Calculated properties

A W atom (in C5O5W; bonded to 5 C, and to 3 Al of the surface) of the adsorbed product of the step W(CO)6 → W(CO)5* + CO* on bare Al(111) (coverage 0.91 per nm²) was studied in PBEsol ΔSCF on r2SCAN+rVV10 geometries (remark: its lab check passed, but had no case like this; its calibration, in a metal, may not carry over; the product may have lower forms; less sure for a transition metal in a compound), where its W 4f7/2 binding energy (referenced to the Fermi level, calibrated to one measured line) equals 31.67 eV.
the gas-phase dissociative ionization e⁻ + Ru(vtms)(CO)3 → Ru(CO)3 + SiMe3(vinyl)⁺ + 2 e⁻ (vtms: vinyltrimethylsilane) was studied in B2GP-PLYP-D3(BJ)//ωB97X-D3(BJ) (remark: not checked against measurements), where its 0 K thermochemical limit for the reaction equals 10.99 eV.
A C-on-O substitution (C_{O}) in hafnium oxide in No. 29 (3-fold Hf-coordinated O site, mean distance 2.10 Å, total magnetic moment 1 μB for q = +1 and 0 μB for q = 0, metastable configuration for q = +1) was studied in DFT-HSE06 (remark: such energies were too low in their lab check), where its photon energy of vertical emission on electron capture at charge +1, if radiative equals 1.94 eV, its E_abs for electron photoemission to the conduction band from q = 0 (vertical) equals 4.22 eV, its photon energy of vertical emission on hole capture at charge 0, if radiative equals 1.87 eV and its vertical optical transition energy for hole ionization at q = +1 equals 4.15 eV.
Within optB88-vdW//rev-vdW-DF2, the reaction Ti(N(CH3)2)2Cl2* → Ti(N(CH3)2)Cl2* + N(CH3)2* on Al-terminated Al3Ti(110) precovered with 5.0 C2H5 per nm² (slab cell with a surface area of 1.4 nm²) (remark: the same calculation in rev-vdW-DF2 missed its lab check on clean surfaces' barriers; the barrier may be too high, as the path starts above the reactants' lowest state; the saddle has no imaginary mode on a rigid slab; the program warned about an electronic state; the layer rearranges into a higher form than its reference, and a lower one may exist) is found to have an activation barrier relative to the adsorbed reactant of 2.44 eV and an apparent activation energy relative to the gas-phase reactant of 1.70 eV.
Within r2SCAN+rVV10, a neutral O atom on As's site in clean InAs(110) (1.57 nm² cell) is found to have a Bader charge of the O atom in the top atomic layer of -1.26 e, a QTAIM charge of the O atom in the second atomic layer of -1.27 e, a net Bader charge on the O atom in the third atomic layer of -1.26 e, a Bader charge of O in layer 4 of -1.26 e and a net atomic charge of O from Bader analysis, sixth layer of -1.26 e.
Within RPBE on r2SCAN geometries, a Nb-on-Rh substitution (Nb_{Rh}) in rhodium silicide in No. 62 (remark: not checked against measurements; may not be converged with the cell's size) is found to have a Nb impurity formation energy, referenced to bulk Nb and bulk Rh of 1.79 eV.
the aqueous cleavage of the Si-H bond of Si(SiH3)3-H (a cluster model of silicon) by F⁻ (6 further explicit waters, etchant at 1 mol/L, associative path) was studied in ωB97M-V/SMD//B3LYP-D4 (remark: this method missed its lab check), where its reactant complex (RC) electronic energy relative to infinitely separated reactants equals -34.4 kJ/mol, its ΔE_elec of TS1 (Si-F formation) vs. separated reactants equals 4.3 kJ/mol, its ΔE_elec of the intermediate (adduct) vs. separated reactants equals -1.4 kJ/mol, its ΔEel(TS2, Si–H cleavage + H transfer) vs. separated reactants equals 71.9 kJ/mol and its ΔEel(separated reactants → product complex) equals -31.1 kJ/mol.
Within r2SCAN-D4/SMD//B3LYP-D4, aqueous-phase rupture of the Ta–N linkage in TaO(OH)2-NHTaO(OH)2, a molecular model of surface-oxidised tantalum nitride, by water alone (hydrolysis pathway, in pure water, 3 extra water molecules treated explicitly) (remark: this method missed its lab check; includes the metal's uptake of water; the metal may hold too few waters; forms with a further bridge, which can be much lower, were left out) is found to have a Gibbs free energy of activation for Ta–N bond cleavage at 25 °C relative to the separated reactants of -75.5 kJ/mol and a free energy of the product complex with respect to the isolated reactants at 25 °C of -168.0 kJ/mol.
An O atom (bonded to 4 In; 3.20 Å from the defect) at interstitial H (charge -1; as a hydroxyl; nearest metals In at 2.5 Å, In at 2.7 Å, In at 2.7 Å, In at 2.7 Å and In at 2.8 Å) in amorphous In-Ga oxide (In:Ga = 2:1) was studied in DFT-r2SCAN (remark: not checked against measurements; a learned potential made the glass; metals trap two of the electrons, and in HSE06 such forms are almost never as stable as charge +1; includes a lasting rearrangement of the glass; without the cell's charged background, about 0.2 eV higher per unit of positive charge; with the core hole its sign may differ), where its initial-state O 1s core-level binding energy shift relative to the O average in the defect-free film equals -0.15 eV and its O 1s BE shift (initial state only, same atom, defective minus pristine) equals 0.14 eV.
Sr,Nb-codoped polar orthorhombic ZrO2 (Pca2₁) with 3.12% Sr and 6.25% Nb on the cation sites (stress-free boundary conditions, one quasirandom Zr29Nb2SrO64 simulation cell, whole-cell polarization switching that swaps polar and spacer layers) was studied in DFT-PBEsol (remark: the same calculation in r2SCAN+rVV10 missed its lab check; real films switch at far lower fields), where its intrinsic coercive field from the maximum slope of the switching path, forward equals 9.3 MV/cm and its intrinsic Ec from the steepest slope of the path (backward) equals 9.2 MV/cm.
BCl3 on the SrO-terminated, hydroxylated tetragonal SrTiO3(001) surface (3.3 nm⁻² OH bridging two Sr atoms, 3.3 nm⁻² lattice OH) (coverage 0.83 per nm², reacted: split into BCl2 (on O and Sr) and Cl (on Sr), 1 B-Cl bond opened) was studied in rev-vdW-DF2//r2SCAN+rVV10 (remark: not checked against measurements; the real surface's reconstruction is left out; the surface is metastable, as it has a lower form; other products may be lower), where its energy of reactive adsorption from the gas phase, negative for exothermic adsorption equals -3.10 eV.
Within optB88-vdW//rev-vdW-DF2, CH3NCH2(a) → CH2NCH2(a) + H(a) on the Al-terminated (10-11) face of Ni2Al3 (remark: the same calculation in rev-vdW-DF2 missed its lab check) is found to have an activation barrier relative to the adsorbed reactant of 0.75 eV and an apparent activation energy relative to the gas-phase reactant of -1.84 eV.